Computed values

[r2SCAN+rVV10] calcium tungstate [P2/c, No. 13]: density = 6.41 g/cc, energy above the convex hull of competing phases = 29 meV/atom, cohesion energy = 6.55 eV atom⁻¹ [measured: CaWO4 (I41/a): density 6.12 g/cm³ (293 K)]
[r2SCAN+rVV10] LiSrAlP2 [P3m1, No. 156]: density = 2.94 g/cc, energy above the convex hull of competing phases = 83 meV/atom, cohesion energy = 3.90 eV atom⁻¹